First-principles data

orthorhombic dicalcium silicide [#62]; PBE+D3(BJ) (remark: without LO-TO splitting); highest Γ-point phonon frequency 269 cm-1
Ba3ZrTi2Se9 (barium zirconium titanium selenide) [#99], +2.4% biaxial strain in the (100) plane, other dimensions held; PBEsol; density of states within about 0.4 eV of the Fermi energy 0.256 states/eV per atom; ΔE vs. the undeformed cell 11.06 meV atom⁻¹; direction-averaged in-plane stress σip (positive for tension) 2.671 GPa
BaSrHfSnO6 [#47]; PBE; crystallographic density Dx 7.163 g cm⁻³; average nearest-neighbour interatomic distance 2.245 Å; unit cell dimension a 4.168 Å; lattice parameter b 5.855 Å; c lattice constant 5.872 Å; mean bond length between the Sn site and its 5 nearest neighbours 2.077 Å
selenium(II) iodide [#136]; rev-vdW-DF2; mh* (harmonic average over directions) 0.869 m_0
intermetallic Er6Co2Sn [#71]; PBE; enthalpy of formation -0.4 eV atom⁻¹
LaZnSbO [P4/nmm]; MACE-MPA-0 (machine-learned potential); V/N 21 Å3/atom
stannic sulfide [#227], +1% uniaxial strain along [110]; HSEsol; calculated Eg 1.9 eV; vs experiment: SnS2 (P-3m1): band gap 2.28 eV (single crystal, p-type, halogen-free vapor transport, 5% excess sulfur)
GaBP2 [#156]; PBE+D3(BJ) (remark: doubtful: the gap is so narrow that the bands may be inverted); mh* (harmonic average over directions) 0.327 m_0
3C-carborundum; PBEsol; energy difference ΔE with respect to the R3m phase 0.32 meV atom⁻¹
K2LiBiCl6 (potassium lithium bismuth chloride) [#123]; PBE; calculated direct band gap 1.444 eV
intermetallic Ru5Ni [#187]; PBE; density of states within about 0.2 eV of the Fermi energy 1.003 states/eV per atom
NbSF2 [#123]; PBEsol; density of states within about 0.2 eV of the Fermi energy 0.458 states/eV per atom; mean Fermi velocity ⟨vF⟩ 5.036 10⁵ m/s; shear modulus (VRH average) 46.02 GPa; aggregate Young's modulus Y (VRH) 121.2 GPa; stiffness matrix element C11 260.3 GPa; stiffness matrix element C12 18.08 GPa